Simulation summary

We ran HSE06 on C12H13NOS (P21) and found that its computed smallest valence-to-conduction band separation at the same k-point is 3.83 eV and its computed energy gap including spin-orbit interaction is 3.83 eV.

We ran r2SCAN on NbFeGe (P4/nmm) and found that its E_f is -0.37 eV per atom.

When VCoRhGe (I-4m2) is calculated with r2SCAN, the reflectance at 450 nm is 59 %, the reflectance at 550 nm is 59 %, the reflectance at 633 nm is 56 % and the reflectance at 650 nm is 56 %.

We ran r2SCAN on GaHfTe (P4/nmm) and found that its electronic density of states at the Fermi level N(EF) is 0.43 per eV per atom.

We ran r2SCAN on Ti4AuZnN2 (P-6m2) and found that its C11 is 321 GPa, its C12 is 94.7 GPa, its C13 is 95.5 GPa, its C33 is 307 GPa and its C44 is 73.7 GPa.

We ran r²SCAN shifted to the HSE06 gap on K5UO6 (C2/m) and found that its computed absorption onset relative to the band gap is 0.07 eV, its photon energy hν at the 10 per micron onset of direct absorption is 1.33 eV, its α_direct at λ = 589 nm is 0.00 per μm and its ideal solar cell efficiency for a 0.5 μm thick absorber with direct absorption only is 17.2 %.

When YAlSi (I41md) is calculated with r2SCAN, the dNN(Al–Si) is 2.38 angstrom and the dNN(Y–Si) is 3.13 angstrom.

We ran r2SCAN on MnAlP (Pnma) and found that its maximum integrated spin magnetization within an atomic sphere is 2.21 μ_B and its energy of the most stable non-altermagnetic spin configuration with respect to the most stable altermagnetic one is -41 meV per magnetic atom.

We ran r2SCAN on YBe13 (Fm-3c) and found that its E_f is -0.20 eV per atom.

When CsSn4O8 (I4/m) is calculated with r2SCAN, the electronic density of states at the Fermi level N(EF) is 0.093 per eV per atom.

We ran r2SCAN on BaPt2Al2 (P21/c) and found that its E_f is -1.02 eV per atom.

When C3H6Cl4N3O2P3 (Cmc21) is calculated with r²SCAN+rVV10, the electron effective mass along c is 1.4 m₀ and the me*[100] is 1.4 m₀.

When LiAsBr4 (C2/c) is calculated with r²SCAN+rVV10, the electron effective mass at 3° from c* is 1.1 m₀, the electron effective mass me* at 3° from a is 4.2 m₀ and the me*[010] is 4.3 m₀.

We ran r2SCAN on CuAuGa (P42/mmc) and found that its average volume per atom is 17.2 Å3/atom.

We ran r²SCAN+rVV10 on Cs3AuPo (P63/m) and found that its mean Cs Bader volume is 43.8 Å^3, its mean Au Bader volume is 39.0 Å^3 and its mean Po Bader volume is 67.9 Å^3.

When V5Rh6Ga (Immm) is calculated with r2SCAN, the plasma frequency is 2.45 eV, the vF,rms is 2.78 ×10⁵ m/s, the ρλ is 24.4 ×10⁻¹⁶ Ω m², the smallest intraband plasma frequency is 1.49 eV, the ωp,max is 2.95 eV and the ρλ product along the best axis is 16.1 ×10⁻¹⁶ Ω m².